Computed values

Formula & Space group & Case & Method & Remark & Result \\
\hline
HfPd$_{2}$ & #139 & +1.6% biaxial strain in the (001) plane & PET-OMAD-S (machine-learned potential) & - & lowest optical phonon frequency at Γ (imaginary shown as negative) 123.4 cm-1 \\
BaCaTi$_{2}$O$_{6}$ & #160 & - & DFT (PBEsol) & - & lowest optical phonon frequency at Γ (imaginary shown as negative) -122.8 cm-1 \\
K2O6IBr & Cm & - & DFT (PBEsol) & - & lowest optical phonon frequency at Γ (imaginary shown as negative) 56.16 cm-1; average electronic part of the relative permittivity 3.639; long-wavelength refractive index n$_{∞}$ averaged over polarisation directions 1.908 \\
Ge$_{2}$SSe & #166 & - & DFT (PBEsol) & - & lowest optical phonon frequency at Γ (imaginary shown as negative) -86.65 cm-1 \\
InGaPSb & #156 & -1.2% biaxial strain in the (0001) plane & DFT (PBE) & - & lowest optical phonon frequency at Γ (imaginary shown as negative) 44.97 cm-1 \\
PbO & - & sheet, +1% biaxial strain in its plane & AM05 & - & lowest optical phonon frequency at Γ (imaginary shown as negative) 77.25 cm-1 \\
SbMoN & #129 & - & DFT (PBEsol) & - & lowest optical phonon frequency at Γ (imaginary shown as negative) -137.1 cm-1 \\
TaCd$_{3}$ & #221 & - & SevenNet-0 (machine-learned potential) & - & lowest optical phonon frequency at Γ (imaginary shown as negative) 90.90 cm-1 \\
TiSiC$_{2}$ & #156 & - & DFT (PBEsol) & - & lowest optical phonon frequency at Γ (imaginary shown as negative) 86.67 cm-1 \\
RhCo$_{3}$ & #65 & - & MACE-MPA-0 (machine-learned potential) & - & lowest optical phonon frequency at Γ (imaginary shown as negative) 76.98 cm-1 \\
Ir3NiSi8 & R-3m & - & PET-OMat-S (machine-learned potential) & - & lowest optical phonon frequency at Γ (imaginary shown as negative) 51.29 cm-1 \\
HfMoN2 & P-6m2 & +2% biaxial strain in the (0001) plane & DFT (PBE) & - & lowest optical phonon frequency at Γ (imaginary shown as negative) 29.18 cm-1 \\
Ni$_{4}$Cd$_{3}$Ge$_{3}$ & #10 & - & DFT (PBEsol) & - & lowest optical phonon frequency at Γ (imaginary shown as negative) 69.91 cm-1 \\
CoPtNi2 & P2/m & - & EAM (force field) & - & lowest optical phonon frequency at Γ (imaginary shown as negative) 98.44 cm-1 \\
FeIr$_{2}$Sn$_{3}$ & #65 & - & DFT (PBE) & - & lowest optical phonon frequency at Γ (imaginary shown as negative) 30.03 cm-1 \\
RuCoPdSi$_{6}$ & #107 & - & MACE-MPA-0 (machine-learned potential) & - & lowest optical phonon frequency at Γ (imaginary shown as negative) 86.45 cm-1 \\
CdBiO$_{2}$Cl & #63 & - & DFT-LDA & - & lowest optical phonon frequency at Γ (imaginary shown as negative) -38.87 cm-1 \\
Ge$_{2}$SiC & #25 & -2% uniaxial strain along [010] & PET-MAD-S 1.6 (machine-learned potential) & doubtful: it relaxed to a cell whose proportions differ from the given one's by over 8% & lowest optical phonon frequency at Γ (imaginary shown as negative) 146.0 cm-1 \\
SnSi$_{3}$ & #156 & - & DFT (PBEsol) & - & lowest optical phonon frequency at Γ (imaginary shown as negative) 63.06 cm-1 \\
TaHf$_{2}$C$_{3}$ & #71 & - & PET-OMat-S (machine-learned potential) & - & lowest optical phonon frequency at Γ (imaginary shown as negative) 131.6 cm-1 \\
ScInN$_{2}$ & #166 & +2.4% biaxial strain in the (0001) plane & DFT (PBEsol) & - & lowest optical phonon frequency at Γ (imaginary shown as negative) 124.7 cm-1 \\
Hf$_{3}$VC$_{4}$ & #221 & - & SevenNet-0 (machine-learned potential) & - & lowest optical phonon frequency at Γ (imaginary shown as negative) 114.5 cm-1 \\
Hg5SeTe4 & R3m & - & Stillinger-Weber (force field) & - & lowest optical phonon frequency at Γ (imaginary shown as negative) 21.88 cm-1 \\
GeSbCl & P3m1 & - & DFT (PBE) & - & lowest optical phonon frequency at Γ (imaginary shown as negative) -28.00 cm-1 \\
TaTe2 & - & sheet & DFT (PBE) & - & lowest optical phonon frequency at Γ (imaginary shown as negative) 104.8 cm-1 \\
antiperovskite Lu3InN & Pm-3m & - & SevenNet-l3i5 (machine-learned potential) & - & lowest optical phonon frequency at Γ (imaginary shown as negative) 80.00 cm-1 \\
zirconium silicate (ZrSiO$_{4}$) & #216 & on the lattice of GeSiO4 & DFT (PBEsol) & - & lowest optical phonon frequency at Γ (imaginary shown as negative) -321.6 cm-1 \\
Al$_{3}$NAs$_{2}$ & #119 & - & PBE+D3(BJ) & - & lowest optical phonon frequency at Γ (imaginary shown as negative) 77.30 cm-1 \\
LuGaO$_{3}$ & #194 & -0.5% biaxial strain in the (0001) plane & DFT (PBEsol) & - & lowest optical phonon frequency at Γ (imaginary shown as negative) 73.20 cm-1 \\
half-Heusler TiNiSn & F-43m & +0.75% biaxial strain in the (001) plane & rev-vdW-DF2 & - & lowest optical phonon frequency at Γ (imaginary shown as negative) 209.5 cm-1 \\
InSbSTe2 & R3m & - & PBE+D3(BJ) & - & lowest optical phonon frequency at Γ (imaginary shown as negative) 44.75 cm-1 \\
NiAs-type NiTe & P63/mmc & -1.5% biaxial strain in the (0001) plane, other dimensions held & SevenNet-l3i5 (machine-learned potential) & - & lowest optical phonon frequency at Γ (imaginary shown as negative) 43.84 cm-1 \\